Simulation summary

- pristine Cu(111), surface Cu atom (bonded to 9 Cu, and to N of the adsorbate; 0.2 Å above the adsorbate-free surface's top heavy atom; one of 2 alike) beside the adsorbed product of the step aniline → NHPh* + H* (aniline dissociates at a bond to H), coverage 1.14 × 10¹⁴ cm⁻²: PBEsol ΔSCF on r2SCAN+rVV10 geometries (remark: its lab check passed, but had no case like this; the product may have lower forms) core-level Cu 2p3/2 binding energy (from the Fermi level, calibrated to one measured line) 932.47 eV, core-level Cu 2p3/2 binding-energy shift (relative to the substrate's own line) -0.34 eV